Computed values

gas-phase reaction V(SH)4 → V(SH)3 + SH / a collision-limit estimate on ωB97M(2)//PBE0-D3(BJ) (remark: not checked against measurements) / log10 of an upper bound on the high-pressure rate constant in s⁻¹ (200 °C): -13.1 / log10 of an upper bound on the high-pressure rate constant in s⁻¹ (300 °C): -7.6 / log10 of an upper bound on the high-pressure rate constant in s⁻¹ (400 °C): -3.7
the aqueous cleavage of the In-O bond of In(OH)F(H2O)-OIn(OH)2(H2O) (a cluster model of In2O3) by HF with H3O⁺, 3 further explicit waters, etchant at 1 mol/L, its parts already together, a path on which the metal first binds the new group / ωB97M-V/C-PCM//B3LYP-D4 (remark: this method missed its lab check; the change with temperature is unreliable; the metal has fewer neighbors than in many solids, so may react far more easily than its film; the metal may hold too few waters; ωB97M-V's barriers on metals are below measured ones; forms with a further bridge, which can be much lower, were left out) / log10 of the Eyring rate per bond in s⁻¹ (80 °C, 1 mol/L of preassociated etchant): 6.3
pristine Ir(111), surface Ir atom (bonded to H and 9 Ir, and to C of the adsorbate; level with the adsorbate-free surface's top heavy atom) beside intact adsorbed RuCp2, θ = 0.98 nm⁻² / r2SCAN ΔSCF on r2SCAN+rVV10 geometries (remark: its lab check passed, but had no case like this; partly dissociated, with a bond stretched by over 18%; at best metastable, as a reacted form is lower) / core-level Ir 4f7/2 binding energy (from the Fermi level, calibrated to one measured line): 60.53 eV / core-level Ir 4f7/2 binding-energy shift (relative to the substrate's own line): -0.28 eV / initial-state part of the Ir 4f7/2 shift (relative to the substrate's own line): -0.30 eV / final-state (screening) part of the Ir 4f7/2 shift (relative to the substrate's own line): 0.02 eV
cyclo[CH₂CH₂CH₂CHCHCH](ads) on Ru(101̄1) / rev-vdW-DF2 / net Bader charge on the adsorbate: -0.27 e / work function change on adsorption (one adsorbate per 0.93 nm²): -1.30 eV / highest harmonic wavenumber of the adsorbate: 2994 cm-1